When Hg$_3$Mn$_4$S$_3$Te$_4$ [R3m, no. 160] is calculated with PBEsol, the net moment is 1.39 μB per atom.

We ran WC on Cr$_3$Rh$_{13}$ [Amm2, no. 38] (at 16 GPa) and found that its net moment is 0.15 μB per atom.

We ran PBEsol on SbNiF6 [R-3] and found that its net moment is 0.15 μB per atom.

When MoCu$_3$S$_4$ [P$\bar{4}$3m, no. 215] (on the lattice of MoCu3Se4) is calculated with PBEsol+SOC, the net moment is 0.12 μB per atom.

When AgCr$_4$MnSe$_8$ [F$\bar{4}$3m, no. 216] (-0.8% biaxial strain in the (001) plane) is calculated with HSE06, the net moment is 1.14 μB per atom.

When YNi2O6 [P-31m] is calculated with TPSS, the net moment is 0.11 μB per atom.

We ran HSE06+D3(BJ) on C$_{14}$H$_{22}$CuN$_4$ [P$\bar{1}$, no. 2] (remark: doubtful: the cell isn't fully relaxed) and found that its net moment is 0.02 μB per atom.

When Fe4PtNi [P6/mmm] (+2% biaxial strain in the (0001) plane) is calculated with OFR2, the net moment is 1.76 μB per atom.